r²SCAN+rVV10 run on GeVSe3 (P21/m, no. 11) finished: electric field gradient Vzz at Ge = 3.69 ×10²¹ V/m², EFG asymmetry (Ge) = 0.40, magnitude of e²qQ/h at the Ge site = 17.5 MHz, Ge NQR frequency ν_NQR (highest line) = 2.88 MHz, electric field gradient Vzz at V = -4.42 ×10²¹ V/m², EFG asymmetry (V) = 0.58
DFT (r2SCAN) run on Ta4CaO11 (P6322, no. 182) finished: electron effective mass mn* (density of states) = 13 m_e, CB effective density of states at 300 K = 1.2e+21 per cm³, energy offset of the second conduction band from the first = 0.00 eV, hole eff. mass = 3.2 m_e, hole DOS mass mdh = 3.7 m_e, Nv at 300 K = 1.8e+20 per cm³
DFT (r2SCAN) run on Ni5MgSc4 (P4/mmm, no. 123) finished: real permittivity ε′ at 633 nm = -2.4, imaginary part of the relative permittivity at 633 nm = 8.1
DFT (r2SCAN) run on GaPd14Sc (P4/mmm, no. 123) finished: average atomic basin volume of scandium from Bader analysis = 9.5 Å3, average atomic basin volume of palladium from Bader analysis = 15.7 Å3, average atomic basin volume of gallium from Bader analysis = 11.9 Å3